DFT results

formula & system & method & result \\
\hline
third intermediate in the aqueous cleavage of the Ge-O bond of GeF3-OSiH3 (a cluster model of SiGe's oxide) by HF & 3 further explicit waters, etchant at 1 mol/L, associative path; at this point: adduct & B3LYP-D4/C-PCM & germanium–oxygen separation along the bond to the leaving group 1.964 Å \\
second transition state in the aqueous cleavage of the Ge-O bond of Ge(OH)3-OSi(OH)3 (a cluster model of SiGe's oxide) by water & 3 further explicit waters, in pure water, associative path; at this point: 2 H transfers & B3LYP-D4/C-PCM & germanium–oxygen separation along the bond to the leaving group 1.890 Å; magnitude of the imaginary vibrational frequency 617 1/cm \\